Simulation summary

[GW (G0W0@PBE)] ZnSe, +3% biaxial strain in the (110) plane: calculated bandgap energy = 2.0 eV [experiment: unstrained ZnSe (F-43m): band gap 2.58 eV (298 K)]